Computed values

octafluorocyclobutane adsorbed on bare Si0.5Ge0.5(100), with buckled dimers (p(2×2)) (coverage 0.82 per nm², intact) was studied in ωB97M-V//r²SCAN+rVV10 (remark: the same calculation in r2SCAN+rVV10 missed its lab check; one random arrangement of the alloy), where its binding energy to the surface (negative if bound) equals -0.46 eV. cyclo[C(CH2)CHCHCHCH] adsorbed on Si-terminated PtSi(011) (axes b < a < c) was studied in r²SCAN+rVV10//rev-vdW-DF2 (remark: the same calculation in rev-vdW-DF2 missed its lab check), where its ΔE_ads (negative for stable adsorption) equals -3.29 eV and its formation energy ΔEf with respect to gaseous CH4 and H2 equals 5.55 eV. Within rev-vdW-DF2, RhCl3 on Si-terminated RhSi(011) (MnP prototype, axes b < a < c) (remark: this method missed its lab check; some starts fell apart, so it may be short-lived) is found to have a ΔE_ads (negative for stable adsorption) of -4.79 eV and a formation energy relative to Rh(s), HCl(g) and H2(g) of -2.14 eV. N2H4 on the hydroxylated (001) facet of anatase-phase TiO2 carrying 4.7 terminal OH groups per nm² (molecularly adsorbed at 0.78 per nm²) was studied in rev-vdW-DF2//r²SCAN+rVV10 (remark: not checked against measurements; the real surface's reconstruction is left out), where its binding energy to the surface (negative if bound) equals -0.96 eV. MoOCl4 on clean Cu2O(111) (molecularly adsorbed at 0.81 per nm²) was studied in rev-vdW-DF2//r²SCAN+rVV10 (remark: not checked against measurements; partly dissociated, with a bond stretched by over 18%; the gap nearly closes, so it's sensitive to the cell and method; distant slab atoms move, so it may depend on the cell's size; the surface is metastable, as it has a lower form; at best metastable, as a reacted form is lower in r2SCAN+rVV10), where its binding energy to the surface (negative if bound) equals -3.04 eV. atomic H adsorbed on the clean RuO2(110) surface (at an adsorbate coverage of 0.85 per square nanometre) was studied in RPBE (remark: the same calculation in r2SCAN+rVV10 missed its lab check; the slab's magnetism is unchecked), where its binding energy to the surface (negative if bound) equals -3.21 eV and its E(adsorbate/surface) − E(surface) − ½E(H2) equals -0.93 eV. O2 adsorbed on the hydroxylated (-111) surface of monoclinic HfO2 carrying 2.3 terminal OH, 2.3 bridging OH and 2.3 H2O per nm² (molecularly adsorbed at 0.76 per nm²) was studied in HSE06-D3//r²SCAN+rVV10 (remark: not checked against measurements), where its binding energy to the surface (negative if bound) equals -0.16 eV. Al(CH3)3 on Al-terminated theta-phase CuAl2(001) with a preadsorbed chlorine density of 8.2 × 10¹⁴ atoms/cm² (in-plane cell area 1.46 nm²) was studied in optB88-vdW//rev-vdW-DF2 (remark: the same calculation in rev-vdW-DF2 missed its lab check on clean surfaces; the surface itself rearranges), where its ΔE_ads (negative for stable adsorption) equals -0.85 eV. BuPO3H2 adsorbed on hydroxylated α-Al2O3(0001), with 15.3 bridging OH per nm² (molecularly adsorbed at 0.73 per nm²) was studied in RPBE-D3//r²SCAN+rVV10 (remark: not checked against measurements), where its binding energy to the surface (negative if bound) equals -1.43 eV. Within r²SCAN+rVV10, SiPh(OMe)3 adsorbed on Si(100)-(2×1), with one Cl on each dimer atom (coverage 0.42 per nm², intact) (remark: not checked against measurements) is found to have a binding energy to the surface (negative if bound) of -0.56 eV. Ru(EtCp)2 adsorbed on Ru(0001), with a quarter layer of O in hcp hollows (2×2) (coverage 0.99 per nm², intact) was studied in vdW-DF2 (remark: not checked against measurements), where its binding energy to the surface (negative if bound) equals -0.95 eV. Within rev-vdW-DF2, [AlMe2Cl]2 adsorbed on bare Cu(111) (molecularly adsorbed at 0.67 per nm²) (remark: the same calculation in r2SCAN+rVV10 missed its lab check; at best metastable, as a reacted form is lower in r2SCAN+rVV10) is found to have a binding energy to the surface (negative if bound) of -0.55 eV. CH4 adsorbed on CoSi2(110) exposing both Co and Si atoms was studied in optB88-vdW//rev-vdW-DF2 (remark: the same calculation in rev-vdW-DF2 missed its lab check), where its ΔE_ads (negative for stable adsorption) equals -0.18 eV. Within ωB97M-V//r²SCAN+rVV10, AlCl3/β-Ga2O3(010) (clean surface) (molecularly adsorbed at 0.73 per nm²) (remark: not checked against measurements; counts from the monomer, though the vapour can be largely dimers; the surface is metastable, as it has a lower form; at best metastable, as a reacted form is lower in r2SCAN+rVV10) is found to have a binding energy to the surface (negative if bound) of -3.70 eV. H2O/diamond(100)-(2×1) with one H on every dimer atom (molecularly adsorbed at 0.99 per nm²) was studied in RPBE-D3//r²SCAN+rVV10 (remark: not checked against measurements), where its binding energy to the surface (negative if bound) equals -0.15 eV. GaMe3 adsorbed on hydroxylated hexagonal La2O3(0001), with 10.0 OH per nm² (molecularly adsorbed at 0.83 per nm²) was studied in rev-vdW-DF2//r²SCAN+rVV10 (remark: not checked against measurements; one of several forms of this termination; the surface is metastable, as it has a lower form; a bond of the surface opens), where its binding energy to the surface (negative if bound) equals -1.35 eV. NEt3 adsorbed on Co(0001), with a full layer of H in fcc hollows (molecularly adsorbed at 1.19 per nm²) was studied in vdW-DF2 (remark: not checked against measurements), where its binding energy to the surface (negative if bound) equals -0.49 eV. Within r²SCAN+rVV10, GeH4 adsorbed on bare Al(111) (coverage 0.91 per nm², intact) (remark: this method missed its lab check) is found to have a binding energy to the surface (negative if bound) of -0.20 eV. SiMe3(NHSiMe3) adsorbed on Ge(100)-(2×1), with one H on each dimer atom (molecularly adsorbed at 0.78 per nm²) was studied in rev-vdW-DF2//r²SCAN+rVV10 (remark: not checked against measurements), where its binding energy to the surface (negative if bound) equals -0.45 eV. Within RPBE-D3//r²SCAN+rVV10, NF3 adsorbed on 4H-SiC(0001), with one OH on each top Si atom (coverage 1.02 per nm², intact) (remark: not checked against measurements; an idealized termination) is found to have a binding energy to the surface (negative if bound) of -0.11 eV. Within HSE06-D3//r²SCAN+rVV10, BuNH2 adsorbed on amorphous SiO2 with 2.1 OSiMe3 and 2.1 OH per nm² (coverage 0.69 per nm², intact) (remark: not checked against measurements; distant slab atoms move, so it may depend on the cell's size; one small patch, and a learned potential made the glass; the surface is metastable, as it has a lower form) is found to have a binding energy to the surface (negative if bound) of -0.96 eV. CH3 on the (110) surface of molybdenum precovered with 12.5 carbon atoms per nm² (in-plane cell area 1.12 nm²) was studied in optB88-vdW//rev-vdW-DF2 (remark: the same calculation in rev-vdW-DF2 missed its lab check on clean surfaces; the surface itself rearranges; the layer rearranges into a lower form than its reference; an adsorbed state may be short-lived; may include a further rebuilding of the surface), where its ΔE_ads (negative for stable adsorption) equals -2.80 eV and its change in adsorbate binding energy from the clean surface (positive = weakened, negative = strengthened) equals -0.22 eV. Within r²SCAN+rVV10 in VASP, SiBr4 adsorbed on the hydroxylated monoclinic ZrO2 (-111) surface (4.5 bridging OH/nm²) (molecularly adsorbed at 0.75 per nm²) (remark: not checked against measurements; partly dissociated, with a bond stretched by over 18%; a bond of the surface opens) is found to have a binding energy to the surface (negative if bound) of -2.24 eV. CH2NH_ad on N-term. ε-TaN(10-11) was studied in r²SCAN+rVV10//rev-vdW-DF2 (remark: the same calculation in rev-vdW-DF2 missed its lab check), where its ΔE_ads (negative for stable adsorption) equals -3.66 eV and its formation energy w.r.t. CH4(g) + NH3(g) + H2(g) equals -0.98 eV.